Computed values

optB88-vdW//rev-vdW-DF2 run on the reaction cyclo[C(CH2)CHCHCHCH]* → cyclo[C(CH)CHCHCHCH]* + H* on Rh(111) (remark: the same calculation in rev-vdW-DF2 missed its lab check) finished: ETS − EIS, with the adsorbed reactant as initial state = 1.08 eV, saddle-point energy with respect to the gaseous reactant = -2.45 eV